{"compound": "dizirconium carbide", "space_group": "P-31m, No. 162", "method": "r²SCAN+D3(BJ)", "enthalpy of formation [eV/atom]": -0.66}
{"compound": "LiHfPdAl", "space_group": "F-43m, No. 216", "method": "WC", "enthalpy of formation [eV/atom]": -0.62}